DFT results

Within ωB97M-V//r2SCAN+rVV10, the reaction Si2H6(g) + H* → Si2H5* + H2(g) (exchange with a surface group; the molecule's Si atom gives one of its own H atoms to the leaving group, and takes the surface's) at a surface Ge atom next to Ge on Si(001)-(2×1)-H surface (lateral cell area of 2.36 nm²) (remark: not checked against measurements) is found to have an adsorption energy before reaction (negative if bound) of -0.50 eV, a reaction energy (from the separated reactants to the separated products) of -0.45 eV, a reaction energy (from the separated reactants to the adsorbed products, before desorption) of -0.52 eV and a desorption energy of the gaseous product of 0.08 eV.

Within RPBE//r2SCAN+rVV10, the ligand transfer F* + HCl → Cl* + HF, which hands Cl to a top Zr atom (originally bonded to 6 F) on β-ZrF4(100) (1.54 nm² cell) (remark: not checked against measurements) is found to have an adsorption energy before reaction (negative if bound) of 0.20 eV, a reaction energy (from the separated reactants to the separated products) of 0.39 eV, a reaction energy (from the separated reactants to the adsorbed products, before desorption) of 0.45 eV and a desorption energy of the gaseous product of -0.06 eV.

The reaction NH3(g) + CH3* → NH2* + CH4(g) (exchange with a surface group; the molecule's H atom bonds to the surface group's C atom, and the rest of the molecule stays on the surface) at a surface In atom next to Ga on otherwise H-covered GaN(0001) (H on three top atoms in four, a neighbouring Ga bears H, 1.05 nm² cell) was studied in ωB97M-V//r2SCAN+rVV10 (remark: not checked against measurements), where its adsorption energy before reaction (negative if bound) equals -1.93 eV, its reaction energy (from the separated reactants to the separated products) equals -0.84 eV, its reaction energy (from the separated reactants to the adsorbed products, before desorption) equals -1.22 eV and its desorption energy of the gaseous product equals 0.38 eV.

Within r2SCAN+rVV10, the reaction SiH3Cl(g) → SiH2Cl* + H* (dissociative adsorption) at the two atoms of the upper terrace's last dimer (bare Si and bare Si) on clean Si(001)-(2×1) with rebonded SB steps (lateral cell area of 4.73 nm²) (remark: not checked against measurements; the steps were kept buckled, though a level form with spins is lower in some methods) is found to have an adsorption energy before reaction (negative if bound) of -0.36 eV and a reaction energy (from the separated reactants to the product) of -2.18 eV.

Within r2SCAN+rVV10, the etch step CF3I(g) → CF3 (on 1 O and 2 Sr) + I (on 2 Sr) (CF3I breaking its C-I bond) on bare tetragonal SrTiO3(001), SrO-ended (1.21 nm² cell) (remark: not checked against measurements) is found to have an adsorption energy before reaction (negative if bound) of -0.95 eV and a reaction energy (from the separated reactants to the product) of -3.68 eV.

The etch step (*N)2(*NH)Si(NH2) + FNO(g) → (*N)2(*NH)SiF + NH2(NO)(g) (FNO replacing NH2) on β-Si₃N₄(0001) terminated with 6.0 NH₂/nm² and 6.0 NH/nm² (A = 1.50 nm² per surface cell) was studied in rev-vdW-DF2//r2SCAN+rVV10 (remark: not checked against measurements), where its adsorption energy before reaction (negative if bound) equals -0.41 eV, its reaction energy (from the separated reactants to the separated products) equals -1.48 eV, its reaction energy (from the separated reactants to the adsorbed products, before desorption) equals -1.94 eV and its desorption energy of the gaseous product equals 0.46 eV.

The etch step *Zn + *SH + HBr(g) → *Zn-Br + H2S(g) (HBr turning SH into H2S) on zinc-blende ZnS(110), with one H2S for each top Zn, a third of them split into SH and H (A = 1.22 nm² per surface cell) was studied in RPBE//r2SCAN+rVV10 (remark: not checked against measurements; the reference surface relaxed to a lower form), where its adsorption energy before reaction (negative if bound) equals 0.05 eV, its reaction energy (from the separated reactants to the separated products) equals -0.56 eV and its reaction energy (from the separated reactants to the separated products, at the best site found) equals -0.54 eV.

The ligand transfer F* + Al(CH3)3 → CH3* + AlF(CH3)2, which hands CH3 to a top Al atom (originally bonded to 4 F and 2 O) on non-crystalline AlOF (A = 1.39 nm² per surface cell) was studied in HSE06-D3(BJ)//r2SCAN+rVV10 (remark: not checked against measurements; one site of one small amorphous model; the starting site has a lower form), where its adsorption energy before reaction (negative if bound) equals -1.52 eV and its reaction energy (from the separated reactants to the separated products) equals 0.09 eV.

Within HSE06-D3(BJ)//r2SCAN+rVV10, the etch step *Ti + *OH + HCl(g) → *Ti-Cl + H2O(g) (HCl turning OH into H2O; once the site has reacted with 1 HCl) on bare anatase TiO2(101) (1.16 nm² cell) (remark: not checked against measurements) is found to have an adsorption energy before reaction (negative if bound) of -0.73 eV, a reaction energy (from the separated reactants to the separated products) of -0.06 eV, a reaction energy (from the separated reactants to the adsorbed products, before desorption) of -0.74 eV and a desorption energy of the gaseous product of 0.69 eV.

Within ωB97M-V//r2SCAN+rVV10, the reaction Si3H8(g) + H* → SiH3* + Si2H6(g) (exchange with a surface group; the molecule's Si atom gives one of its own H atoms to the leaving group, and takes the surface's) at a surface Ge atom on Ge(001)-(2×1)-H surface (lateral cell area of 2.56 nm²) (remark: not checked against measurements) is found to have an adsorption energy before reaction (negative if bound) of -0.61 eV, a reaction energy (from the separated reactants to the separated products) of -0.41 eV, a reaction energy (from the separated reactants to the adsorbed products, before desorption) of -0.76 eV and a desorption energy of the gaseous product of 0.35 eV.

Within r2SCAN+rVV10, the ligand transfer F* + SiBr4 → Br* + SiFBr3, which hands Br to a top Ga atom (originally bonded to 3 F and 2 O) on fluorinated (010)-oriented beta-phase Ga₂O₃, fluorine areal density 11.6×10¹⁴ cm⁻² (A = 1.37 nm² per surface cell) (remark: not checked against measurements; the surface is metastable, as it has a lower form) is found to have an adsorption energy before reaction (negative if bound) of -0.93 eV, a reaction energy (from the separated reactants to the separated products) of -0.97 eV, a reaction energy (from the separated reactants to the adsorbed products, before desorption) of -1.64 eV, a desorption energy of the gaseous product of 0.68 eV and a reaction energy (from the separated reactants to the separated products, in the surface's lowest form found) of -1.14 eV.

The reaction OH* + EtSH → SEt* + H2O (surface group's replacement) on hydroxylated hexagonal La₂O₃(0001) at a coverage of 10.0 OH per nm² (lateral cell area of 1.20 nm²) was studied in ωB97M-V//r2SCAN+rVV10 (remark: not checked against measurements), where its adsorption energy before reaction (negative if bound) equals -0.52 eV.

The reaction O-SiHCl2* + H2O → O-SiHCl(OH)* + HCl (co-reactant's ligand exchange; following O-H* + SiHCl3 → O-SiHCl2* + HCl; the grafted Si is bonded to one O of the surface) on amorphous SiO₂ with an areal OH density of 4.1 groups/nm² (lateral cell area of 1.45 nm²) was studied in HSE06-D3(BJ)//r2SCAN+rVV10 (remark: not checked against measurements; one patch of a glass that a learned potential made), where its adsorption energy before reaction (negative if bound) equals -0.54 eV, its reaction energy (from the separated reactants to the separated products) equals -0.18 eV, its reaction energy (from the separated reactants to the separated products, at the best site found) equals -0.20 eV, its reaction energy (from the separated reactants to the adsorbed products, before desorption) equals -0.58 eV and its desorption energy of the gaseous product equals 0.40 eV.

Within HSE06-D3(BJ)//r2SCAN+rVV10, the reaction SiH4(g) → SiH3* + H* (dissociative adsorption; SiH3 goes to the P atom and H to the Ga atom) at two bonded surface atoms (bare Ga and bare P) on bare GaP (110) surface (lateral cell size 1.25 nm²) (remark: not checked against measurements) is found to have an adsorption energy before reaction (negative if bound) of -0.49 eV and a reaction energy (from the separated reactants to the product) of -1.08 eV.

Within r2SCAN+rVV10, the reaction Mg(C5H5)2(g) → MgC5H5* + C5H5* (dissociative adsorption; MgC5H5 goes to the As atom and C5H5 to the Al atom) at two bonded surface atoms (bare Al and bare As) on bare AlAs(110) (lateral cell area of 1.36 nm²) (remark: not checked against measurements) is found to have an adsorption energy before reaction (negative if bound) of -1.18 eV and a reaction energy (from the separated reactants to the product, at the best site found) of -1.14 eV.

Within HSE06-D3(BJ)//r2SCAN+rVV10, the ligand transfer F* + Si(CH3)4 → CH3* + SiF(CH3)3, which hands CH3 to a top Ga atom (originally bonded to 5 F) on five-coordinate site of GaF₃(01-12) (A = 2.01 nm² per surface cell) (remark: not checked against measurements) is found to have an adsorption energy before reaction (negative if bound) of -0.98 eV, a reaction energy (from the separated reactants to the separated products) of -0.05 eV, a reaction energy (from the separated reactants to the adsorbed products, before desorption) of -1.44 eV and a desorption energy of the gaseous product of 1.39 eV.

Within r2SCAN+rVV10, the etch step *Mo + *OH + HF(g) → *Mo-F + H2O(g) (HF turning OH into H2O; once the site has reacted with 1 HF) on Mo(110), with half a layer of O in threefold hollows (2×1) (A = 1.12 nm² per surface cell) (remark: not checked against measurements) is found to have an adsorption energy before reaction (negative if bound) of -0.59 eV, a reaction energy (from the separated reactants to the separated products) of 0.47 eV, a reaction energy (from the separated reactants to the separated products, at the best site found) of 0.07 eV and a reaction energy (from the separated reactants to the adsorbed products, before desorption) of -0.39 eV.

Within RPBE//r2SCAN+rVV10, the reaction HfCl4 → HfCl3* + Cl* (dissociative adsorption) on bare Co(0001) (0.84 nm² cell) (remark: not checked against measurements) is found to have an adsorption energy before reaction (negative if bound) of 0.11 eV and a reaction energy (from the separated reactants to the product) of -0.13 eV.

The etch step Cl2(g) → Cl (on 1 O) + Cl (on 1 Zn) (Cl2 breaking its Cl-Cl bond) on bare a-InGaZnO₄ (1.16 nm² slab model) was studied in RPBE//r2SCAN+rVV10 (remark: not checked against measurements; one patch of a glass that a learned potential made), where its adsorption energy before reaction (negative if bound) equals 0.05 eV and its reaction energy (from the separated reactants to the product) equals -0.36 eV.

Within rev-vdW-DF2//r2SCAN+rVV10, the etch step *Ir + *OH + HBr(g) → *Ir-Br + H2O(g) (HBr turning OH into H2O; once the site has reacted with 1 HBr) on Ir(111), with a quarter layer of O in fcc hollows (2×2) (A = 1.02 nm² per surface cell) (remark: not checked against measurements; the reference surface relaxed to a lower form) is found to have an adsorption energy before reaction (negative if bound) of -0.69 eV, a reaction energy (from the separated reactants to the separated products) of -1.47 eV, a reaction energy (from the separated reactants to the adsorbed products, before desorption) of -1.98 eV and a desorption energy of the gaseous product of 0.51 eV.

Within RPBE//r2SCAN+rVV10, the ligand transfer F* + Hacac → acac* + HF, which hands acac to a top Hf atom (originally bonded to 6 F) on HfF4(100) (1.52 nm² cell) (remark: not checked against measurements) is found to have an adsorption energy before reaction (negative if bound) of -0.38 eV, a reaction energy (from the separated reactants to the separated products) of -0.05 eV, a reaction energy (from the separated reactants to the adsorbed products, before desorption) of 0.11 eV, a desorption energy of the gaseous product of -0.16 eV and a reaction energy (from the separated reactants to the separated products, in the surface's lowest form found) of -0.09 eV.

The reaction GeH4(g) → GeH3* + H* (dissociative adsorption; GeH3 goes to the Ge atom and H to the Ga atom) at the two atoms of one dimer (bare Ge and bare Ga) on clean Ge(001)-(2×1) (lateral cell area of 2.56 nm²) was studied in rev-vdW-DF2//r2SCAN+rVV10 (remark: not checked against measurements), where its adsorption energy before reaction (negative if bound) equals -0.31 eV and its reaction energy (from the separated reactants to the product) equals -0.86 eV.

The reaction Ga(CH3)3(g) + NH2* → NH(Ga(CH3)2)* + CH4(g) (exchange with a surface group; the two bonds swap partners) at a surface Al atom on AlN(0001) surface with spectator H adatoms away from the reaction site (0.75 ML H coverage, H on an adjacent Al, 1.00 nm² surface cell) was studied in ωB97M-V//r2SCAN+rVV10 (remark: not checked against measurements; the surface rearranged as it relaxed), where its adsorption energy before reaction (negative if bound) equals -0.56 eV, its reaction energy (from the separated reactants to the separated products) equals -1.28 eV, its reaction energy (from the separated reactants to the adsorbed products, before desorption) equals -1.84 eV and its desorption energy of the gaseous product equals 0.57 eV.

The ligand transfer O* + SO2Cl2 → O-SO2Cl* + Cl*, which hands Cl to a top Zn atom (originally bonded to 3 O) on bare wurtzite ZnO(10-10) (1.34 nm² cell) was studied in HSE06-D3(BJ)//r2SCAN+rVV10 (remark: not checked against measurements), where its adsorption energy before reaction (negative if bound) equals -0.79 eV and its reaction energy (from the separated reactants to the product) equals -3.30 eV.